First-principles data

Compound, Theory, Remark, Result
H interstitial in amorphous In-Ga-Zn-O (In:Ga:Zn = 10:1:1), DD-PBE0, a learned potential made the glass; not checked against measurements, σ[ε(+1/-1)] over sites (q = -1: hydride only) 0.22 eV
oxygen vacancy in amorphous In–Mg–O (In:Mg = 5:1), HSE06 hybrid DFT, "a learned potential made the glass; not checked against measurements; the RPA puts such levels lower in energy; leaves out sites that trap nothing; some of its traps are shallow in r2SCAN, and may ionise in a larger cell", "SD of the (+2/0) CTL over sites 0.38 eV; standard deviation among sites of the charge-state transition level (+2/0), after any energetically downhill hop in either charge state 0.32 eV; inter-site standard deviation of the ε(+2/0) transition level, same-site charge states 0.30 eV"
substitutional N on the O site in amorphous In-Zn-O (In:Zn = 1:2), r2SCAN meta-GGA, "a learned potential made the glass; not checked against measurements, and a related check on crystals missed; a single hole may be bound too weakly", SD of the (+1/0) CTL over sites 0.34 eV; site-to-site spread (1σ) in the (+1/0) defect level position above Ev 0.36 eV